First-principles data

Task: estimate the HISS result for an Al_Si-C_Si pair in beta-silicon nitride (N↑ − N↓ equivalent to 1 μB at q = 0 and 0 μB at q = -1, higher-lying local minimum at q = -1) (remark: such values missed their lab check).
Answer: vertical emission energy if radiative (electron capture at charge 0) 3.36 eV, vertical photoionization energy (electron release from charge -1) 5.39 eV, vertical emission energy if radiative (hole capture at charge -1) 1.23 eV and vertical photoionization energy (hole release from charge 0) 3.27 eV

Q: What does PBEsol on HSE06 geometries give for N on O's site next to Ti on Hf's site in HfZrO4 (Pc) (polar orthorhombic phase, Hf and Zr in alternate (001) planes, charge 0, spin 1/2, on the O site with 2 Hf and 1 Zr at a mean 2.11 Å, about C1 symmetry, nucleus: O with 1 Hf at 2.10 Å, 2 Zr at 2.10 to 2.23 Å and 1 Ti at 2.32 Å, 2.69 Å from the atom with the most spin) (remark: this charge is never the stable one)?
A: The isotropic ¹⁷O hyperfine coupling a is -15.7 MHz, the axial ¹⁷O hyperfine coupling b (A∥ = a + 2b) is -7.02 MHz, the quadrupole coupling eQVzz/h of ¹⁷O is -2.10 MHz and the net spin on the atom (in its Voronoi cell) is 0.045 electrons.

Task: estimate the r2SCAN+rVV10 result for the band of the Ir-H stretch of IrH bonded to 9 Ir (one mode per cell) at the reacting site after the step Pt(MeCp)Me3 → C9H15Pt* + H* (Pt(MeCp)Me3 dissociates at a C-H bond of the ring's methyl) on Ir(111), with a quarter layer of O in fcc hollows (2×2) (1.0 nm² cell) (remark: not checked against measurements; the product may have lower forms).
Answer: infrared intensity (per cell, field normal to the surface) 1.0 km/mol

Q: What does PBEsol (partly with r2SCAN force constants) + T-matrix and Boltzmann transport give for Naᵢ in carbon (C) (Fd-3m) (defect charge -1, carrier-phonon scattering not included) (remark: the same calculation in r2SCAN missed its lab check on dopants that give free carriers; rough, as it's largely extrapolated to long waves; from a small supercell, whose images affect the defect strongly)?
A: The lattice thermal conductivity at 300 K (1e21 defects/cm³) is 166 W/(m K).

Q: What does transition-state theory on r2SCAN+rVV10 give for the reaction GeH3CH3(g) → GeH2CH3* + H* (dissociative adsorption) at neighbouring atoms of two dimers in one row (bare Si and bare Si) on otherwise H-covered Si(001)-2×1 (2.36 nm² cell) (remark: this method missed its lab check on barriers)?
A: The log10 of the rate of crossing the barrier in s⁻¹ (from the gas at 1 Torr, per free site, 400 °C) is 3.5, the log10 of the rate of crossing the barrier in s⁻¹ (from the gas at 1 Torr, per free site, 600 °C) is 3.2, the log10 of the rate of crossing the barrier in s⁻¹ (from the gas at 1 Torr, per free site, 800 °C) is 3.0, the log10 of the rate of crossing the barrier in s⁻¹ (from the gas at 1 Torr, per free site, 1000 °C) is 2.9, the log10 of the rate constant of crossing the barrier in s⁻¹ (from the adsorbed state, 400 °C) is 11.5 and the log10 of the rate constant of crossing the barrier in s⁻¹ (from the adsorbed state, 600 °C) is 11.6.

Q: What does r2SCAN molecular dynamics give for the recoil ejection of Al from the surface of pristine AlN(10-10) (cell 0.93 nm², 0 K, Al lying 0.21 Å below the highest atom (3 Al-N bonds to the surface) recoiling with 22.91 eV at 50° from the outward normal, azimuth random and open, single trajectory)?
A: The kinetic energy of the Al along the normal (at 6.52 fs) is 8.71 eV, the kinetic energy of the Al along the normal (at 12.84 fs) is 7.88 eV, the kinetic energy of the Al along the normal (at 19.57 fs) is 6.85 eV, the kinetic energy of the Al along the normal (at 27.65 fs) is 5.29 eV, the kinetic energy of the Al along the normal (at 36.16 fs) is 4.05 eV and the kinetic energy of the Al along the normal (at 46.05 fs) is 2.77 eV.

Task: estimate the DFT (r2SCAN) result for Pt_Ti in rutile (titanium dioxide) (net magnetization 0 μB (q = 0), 1 μB (q = -1)) (remark: depends on the cell's size; such values missed their lab check).
Answer: relaxation energy (charge 0, from the geometry of charge -1) 0.47 eV, Huang Rhys factor (charge 0, from the geometry of charge -1) 8.6, effective phonon energy (charge 0, along the 0/-1 configuration coordinate) 37 meV and effective phonon energy (charge -1, along the 0/-1 configuration coordinate) 31 meV

Task: estimate the hybrid DFT (HSE06) result for Co_Al in sapphire (alumina) (net magnetization 3 μB (q = -1), 2 μB (q = -2)) (remark: such values missed their lab check).
Answer: emission width at 0 K (hole capture at charge -2) 0.74 eV

Task: estimate the r2SCAN ΔSCF on r2SCAN+rVV10 geometries result for a Si atom (bonded to 4 O, and to O of the surface) of intact adsorbed Si(OEt)4 on HfO₂(-111) (monoclinic, clean surface) (areal coverage of 0.76 per square nanometer) (remark: its lab check passed, but had no case like this).
Answer: core-level Si 2p3/2 binding energy (from the vacuum level of the adsorbate-free surface, calibrated to one measured line) 108.27 eV

Q: What does DFT (r2SCAN) give for Cl_Te in zinc telluride (ZnTe) (net magnetization 1 μB (q = 0), 0 μB (q = -1)) (remark: one charge is never the lowest (negative U); such values missed their lab check)?
A: The relaxation energy (charge 0, from the geometry of charge -1) is 0.50 eV.

Q: What does HSE06-D3(BJ)//r2SCAN+rVV10 give for the etch step H(g) → H (on the site's neighbour Si), with the surface's Si-Si parted (the first reaction of H• near the Ge-Si back bond of (*Ge)(*Si)(*SiF)GeF) on (2×1) Si₀.₅Ge₀.₅(100) with one fluorine atom chemisorbed on each atom of the surface dimers (near the site: one Si that starts bonded to Si at 2.34, Si at 2.37, Si at 2.37 and Ge at 2.40 Å, 1.22 nm² cell) (remark: not checked against measurements; one random arrangement of the alloy)?
A: The reaction energy (from the separated reactants to the product) is -0.97 eV.

Q: What does DFT (r2SCAN) give for H diffusion along the Σ5 (001) twist GB in fcc Rh (remark: this method missed its lab check)?
A: The segregation energy from its most stable site in bulk Rh (negative if bound) is -0.29 eV.

Q: What does PBE0-D3(BJ) on r2SCAN+rVV10 geometries give for the reaction Si-O + H2S → Si-SH + H-O of one molecule with one Si-O bond in OSG network (SiCOH) of composition Si₃₀C₁₀O₅₅H₃₀ with a third as many CH3 groups as silicon atoms (search over bonds of this kind, lowest result) (remark: barely checked against measurements; the glass is a bond-switching model; probably about 0.2 eV too low, to judge by coupled cluster on molecules)?
A: The transition-state energy (relative to the free gas and the empty glass) is 1.12 eV.

Task: estimate the DFT (LDA) result for MgO (rock salt) with 4 of Mg substituted by B plus 2 Mg-site vacancies in 16 formula units (lowest-energy configuration found, relaxed at zero stress, space group Cm, pseudocubic axes a ≤ b ≤ c, single domain, clamped, 0 K) (remark: the same calculation in r2SCAN+rVV10 missed its lab check; the rock-salt cell is partly reconstructed; r2SCAN+rVV10 misses the rise in permittivity seen in real (Be,Mg)O films).
Answer: mean static permittivity 7.44, static permittivity along a 7.34, static permittivity along b 7.34 and static permittivity along c 7.63

Q: What does hybrid DFT (HSE06) give for a C_N-Mg_B pair in c-boron nitride (charge -1, spin 1/2, about C3v symmetry, nucleus: B with 4 N at 1.54 to 1.57 Å, 3.73 Å from the atom with the most spin, mean of 3 alike)?
A: The quadrupole coupling eQVzz/h of ¹¹B is -0.19 MHz, the net spin on the atom (in its Voronoi cell) is 0.008 electrons, the net s spin on the atom (in its PAW sphere) is 0.001 electrons and the net p spin on the atom (in its PAW sphere) is 0.005 electrons.

Task: estimate the HSE06 on r2SCAN geometries result for an O atom (bonded to 2 In and 1 Ga; 2.99 Å from the defect) at an O vacancy (charge +2; the missing O was bonded to 1 In, 1 Ga and 1 Zn; nearest metals Zn at 1.7 Å, Ga at 1.9 Å, In at 2.3 Å, Ga at 3.5 Å and Ga at 3.8 Å) in amorphous In-Ga-Zn oxide (In:Ga:Zn = 2:3:1) (remark: such values missed their lab check; a learned potential made the glass).
Answer: quadrupole coupling C_Q of ¹⁷O 3.51 MHz